DFT results

## LaGdFeC2 in Pnma
DFT-PBE results
enthalpy of formation: -0.2 eV per atom

## tetragonal Ta12Os4PdSe2 in No. 139
r2SCAN+rVV10 results
net spin moment: 0.0 μB/atom

## monoclinic LiAs in No. 14
DFT-r2SCAN results
crystallographic density Dx: 3.76 g cm⁻³
formation energy ΔEcp relative to the most competing phases: -7 meV/atom
cohesive energy (E_coh): 2.80 eV per atom
observed: density = 3.77 g/cm³ (monoclinic, X-ray)

## half-Heusler LuPtBi in No. 216
DFT-r2SCAN results
enthalpy of formation: -1.1 eV per atom

## trigonal LuMn5Bi6 in No. 164
DFT-r2SCAN results
crystallographic density Dx: 9.30 g cm⁻³
formation energy ΔEcp relative to the most competing phases: 22 meV/atom
cohesive energy (E_coh): 3.02 eV per atom
electronic density of states at the Fermi level N(EF): 0.32 per eV per atom

## rhombohedral Ir2Zn3 in No. 166
DFT-r2SCAN results
enthalpy of formation: -0.2 eV per atom

## trigonal Ca3Cu2Pb2As4 in No. 164
r2SCAN+rVV10 results
crystallographic density Dx: 6.10 g cm⁻³
formation energy ΔEcp relative to the most competing phases: 1 meV/atom
cohesive energy (E_coh): 3.84 eV per atom
electronic density of states at the Fermi level N(EF): 0.05 per eV per atom

## orthorhombic RbCdZrF7 in No. 63
DFT-r2SCAN results
cell volume per atom: 16 Å^3/atom